{"formula": "HfZrO4", "sg": "Pc", "case": "N on O's site next to W on Hf's site, polar orthorhombic phase, Hf and Zr in alternate (001) planes, charge +1, at a 3-fold site of O, C1 symmetry", "xc": "HSE06 at r2SCAN's lattice", "nitrogen–tungsten bond distance in the defect center [Å]": 1.742}